The (001) surface of YNiIn2 [Cmcm] (10.9 Å film) was studied in PET-OMat-S (machine-learned potential), where its surface energy equals 1.1 J/m².

Within DFT (PBEsol), Zr5C2N3 [I4/mmm] is found to have a density of states within about 0.2 eV of the Fermi level of 0.270 states/eV per atom, a shear modulus (Hill average) of 181.0 GPa, a Young's modulus (Hill average) of 439.4 GPa, an elastic constant C11 of 489.3 GPa, an elastic constant C12 of 171.1 GPa and an elastic constant C13 of 104.7 GPa.

Within r2SCAN+D3(BJ), Al4PAs3 [Pmn21, no. 31] is found to have a calculated widest gap near the Fermi level of 1.661 eV and a calculated gap between filled and empty levels of 1.661 eV.

Within N12, a neutral Si_Cu center in Cu2HgSiSe4 [I-42m, no. 121] (relative to the pure elements, supercell of 32 atoms) (remark: doubtful: it includes the strain energy of another functional's geometry) is found to have a formation energy of 2.1 eV.

A Bi_Te center (site 3 of 7) in W3MoSeTe7 [P3m1, no. 156] (1 out of 21) was studied in HSE06 hybrid DFT, where its calculated widest gap near the Fermi level equals 0.533 eV, its calculated gap between filled and empty levels equals 0.000 eV and its largest spin moment on one atom equals 0.123 μB.

Within PBEsol+D3(BJ), InAl2GaP3As [Pm] is found to have a calculated band gap of 1.3 eV.

TiTa2WN4 [P3m1, no. 156] was studied in PET-OMAD-S (machine-learned potential), where its shear modulus (Hill average) equals 194.1 GPa, its Young's modulus (Hill average) equals 481.3 GPa, its elastic constant C11 equals 561.1 GPa, its elastic constant C12 equals 167.1 GPa, its elastic constant C13 equals 166.3 GPa and its elastic constant C33 equals 660.3 GPa.

Within r2SCAN+D3(BJ), a BaTiV2O8(10-10) slab [P-3m1, no. 164] (slab thickness = 9.5 Å) is found to have a surface energy of 1.3 J/m².

Nb substituting for Ti in TiSnS2Se2 [P-3m1] (1 in 4) was studied in r2SCAN+D3(BJ), where its calculated gap between filled and empty levels equals 0.000 eV.

a BaYCo4P4(101) slab [P4/mmm, no. 123] (slab thickness = 14.1 Å) was studied in HISS, where its calculated band gap equals 0.0 eV.

Within AM05, Ni substituting for Cu in Ti2CuH2 [I4/mmm] (1 in 5) is found to have a density of states within about 0.4 eV of the Fermi level of 0.778 states/eV per atom.

Au2Ag3 [C2/m] was studied in r2SCAN meta-GGA (remark: doubtful: the k-mesh, or the interpolation on it, may be too coarse), where its density of states within about 0.4 eV of the Fermi level equals 0.251 states/eV per atom.

Within r2SCAN meta-GGA, a neutral In_Pt center (8-fold site) in BaPt4In6 [P-6m2, no. 187] (relative to the pure elements, supercell of 33 atoms) is found to have a formation energy of 1.2 eV.

a TiCoAs(010) slab [Pnma, no. 62] (slab thickness = 5.5 Å) was studied in DFT-LDA (remark: doubtful: it includes the strain energy of another functional's geometry), where its surface energy equals 2.6 J/m².

A neutral V_Te center in Rb5NaO2Te [P4/mmm, no. 123] (periodic cell with 36 atoms) was studied in HSE06 hybrid DFT, where its calculated widest gap near the Fermi level equals 0.830 eV, its net spin moment of the cell equals 0.000 μB and its largest spin moment on one atom equals 0.000 μB.

The (100) surface of IrB2 [Pmmn] (7.8 Å film) was studied in HSE03 (remark: doubtful: it includes the strain energy of another functional's geometry), where its surface energy equals 2.0 J/m².